Calculated properties

We ran rev-vdW-DF2 on γ-indium monoselenide in R3m and found that its calculated E_g is 0.19 eV. Experimentally, it has a band gap of 1.26 eV (γ, single crystal, 300 K, direct).

When a (100)-oriented CuNbO3 surface in C2/m (7.6 Å thick film) is calculated with PBE, the E_surf is 0.33 J/m2.

When a (110)-oriented face-centered cubic palladium surface (5.5 Å thick film) is calculated with MEAM (force field), the E_surf is 1.73 J/m2. In experiments on Pd (fcc, Fm-3m), the mean surface energy is 2.1 J/m².

We ran r2SCAN on Y3Sc2InN6 in P2/m and found that its lattice parameter along the a axis is 5.811 angstrom, its length of lattice vector b is 3.362 angstrom, its length of lattice vector c is 8.209 angstrom, its calculated density is 5.753 g/cm3, its mean nearest-neighbor separation is 2.329 angstrom and its mean In–neighbor distance (6 nearest neighbors) is 2.435 angstrom.

We ran PBE on a (010)-oriented Ge2BiSbTe5 surface in Cm (9.1 Å thick film) and found that its work function is 4.40 eV.

When a neutral O vacancy (next to 1 Lu and 3 Y) in La2Y2Lu2O9 in P3m1 (45-atom cell, from the pure elements) is calculated with r2SCAN (remark: doubtful: it includes the strain energy of another functional's geometry), the defect formation energy is 6.96 eV.

When a film, in (110) orientation, of gold (approximately 9 Å thick) is calculated with PBEsol (remark: doubtful), the mean nearest-neighbor separation is 2.822 angstrom and the vertical distance between the top and bottom atoms is 7.042 angstrom.

When a sheet of CrGaS2Br2 in Pmm2 (2 layers) is calculated with LDA, the energy of cleavage is 0.16 J/m2.

We ran PBEsol on Pb4S2SeTe in P2/m and found that its V/N is 29.5 Å3/atom.

When a film, in (100) orientation, of Mn2AlSb (film thickness ~10 Å, plane indexed on the ordered lattice) is calculated with r2SCAN, the work function is 4.29 eV.

We ran PBE on an atomically thin sheet of SnBiSbTe4 and found that its CBM depth below vacuum is 4.22 eV.

We ran r²SCAN+D4 on a (11-20)-oriented anti-CdCl2-type cesium monoxide surface (6.2 Å thick film) (remark: doubtful: it includes the strain energy of another functional's geometry) and found that its E_surf is 0.27 J/m2.

We ran PBEsol on the (100) surface of In2GaSb2As in Imm2 (8.8 Å film) and found that its CBM depth below vacuum is 3.87 eV.

When an atomically thin sheet of ordered In0.5Ga0.5Se in R3m (3 ML) is calculated with LDA (remark: doubtful), the ionisation energy is 5.83 eV.

We ran PBE on the (111) surface of fluorite-type CoSi2 in Fm-3m (15.5 Å film) and found that its work function is 5.09 eV. When CoSi2 (Fm-3m) is measured, the work function is 4.55 eV (polycrystal).

We ran PBEsol on N substituting for O (site 5 of 6) in MgZn5O6 in P3m1 (16.7% N) and found that its lattice parameter along the a axis is 3.218 angstrom, its length of lattice vector c is 15.80 angstrom, its mean distance between the dopant and its 4 nearest neighbours is 1.963 angstrom and its atomic volume change ΔΩ/Ω_0 is -0.426 %.

When Rb2NaAgTi2O6 in C2 is calculated with r2SCAN (remark: doubtful: it includes the strain energy of another functional's geometry), the formation energy is -2.45 eV atom⁻¹.

We ran PBE on a (110)-oriented B1 lithium chloride surface (9.1 Å thick film) and found that its CBM depth below vacuum is 1.65 eV.

When a (11-20)-oriented ordered Ga0.75Al0.25Sb surface in P3m1 (6.5 Å thick film) is calculated with PBEsol, the mean nearest-neighbor separation is 2.636 angstrom, the geometric slab thickness excluding atomic radii is 4.836 angstrom and the shortest interatomic distance is 2.616 angstrom.

We ran HSE06@PBE on a sheet of SnGeSe2 in Pmc21 (2 layers) and found that its calculated E_g is 1.25 eV.

When a neutral missing P atom in niobium phosphide in P-6m2 (Nb-rich environment, 36 atoms per supercell) is calculated with PBEsol, the defect formation energy is 2.03 eV.

We ran LAK on an Al-on-Si substitution in MnP-type platinum silicide (with 6.25% aluminum) and found that its density of states within about 0.4 eV of the Fermi energy is 0.217 states/eV per atom.

When Cd3Se2S in Cmc21 is calculated with WC, the calculated E_g is 0.62 eV.

When an atomically thin sheet of ZrPt2Se3Te3 in Cm (2 ML) is calculated with LDA (remark: doubtful), the ionisation energy is 4.70 eV.